Calculated properties

With PBEsol ΔSCF on r2SCAN+rVV10 geometries, we obtain for a surface Cu atom (bonded to O, and to Cl of the adsorbate; 0.8 Å below the adsorbate-free surface's top heavy atom; one of 2 alike) beside reacted Si2Cl6 (split into Cl4Si2 (on Cu and O) and 2 × Cl (on Cu)) on clean Cu2O(111) surface (coverage 0.81 per nm²) (remark: its lab check passed, but had no case like this; another termination may be more stable; the surface is metastable, as it has a lower form; other products may be lower; less sure for a transition metal in a compound) a core-level Cu 2p3/2 binding-energy shift (relative to the substrate's own line) of 0.11 eV.